Q: What does r2SCAN give for ordered Mn2Ga0.5Al0.5 (space group Cmmm, #65) (remark: without LO-TO splitting)?
A: The highest zone-center phonon is 370 cm⁻¹.

Q: What does SOGGA give for ordered In0.5Ga0.5As0.25P0.75 (space group R3m, #160) (remark: without LO-TO splitting)?
A: The highest zone-center phonon is 465 cm⁻¹.

Task: estimate the PET-MAD-S 1.6 (machine-learned potential) result for Cu3PSe4 (space group P-43m, #215) (remark: without LO-TO splitting).
Answer: highest zone-center phonon 325 cm⁻¹

Task: estimate the r2SCAN result for HgK2Se4Sn (space group I-42m, #121) (remark: without LO-TO splitting).
Answer: highest zone-center phonon 238 cm⁻¹

Q: What does r2SCAN give for ordered Mg0.4Cd0.6S0.6Te0.4 (space group R3m, #160) (remark: without LO-TO splitting)?
A: The highest zone-center phonon is 368 cm⁻¹.

Task: estimate the PET-OMat-S (machine-learned potential) result for V2In (space group I4/mmm) (remark: without LO-TO splitting).
Answer: highest zone-center phonon 286 cm⁻¹

Q: What does r2SCAN give for Ga2HgSc3 (space group P4/mmm, #123) (remark: without LO-TO splitting)?
A: The highest zone-center phonon is 225 cm⁻¹.

Task: estimate the PBEsol result for BaBiCaO6Sb (space group R3, #146) (remark: without LO-TO splitting).
Answer: highest zone-center phonon 644 cm⁻¹

Task: estimate the r2SCAN result for BrClH2O2Pb2 (space group P3m1, #156) (remark: without LO-TO splitting).
Answer: highest zone-center phonon 3727 cm⁻¹

Task: estimate the MACE-MPA-0 (machine-learned potential) result for Na2O6TeTi (space group R3, #146) (-2.4% biaxial strain in the (0001) plane) (remark: without LO-TO splitting).
Answer: highest zone-center phonon 688 cm⁻¹

Task: estimate the PET-OMat-S (machine-learned potential) result for CuMg2Sc (space group P4mm, #99) (remark: without LO-TO splitting).
Answer: highest zone-center phonon 237 cm⁻¹

Q: What does PET-OMAD-S (machine-learned potential) give for TaIr (space group P4/mmm) (+1.5% uniaxial strain along [100]) (remark: without LO-TO splitting)?
A: The highest zone-center phonon is 180 cm⁻¹.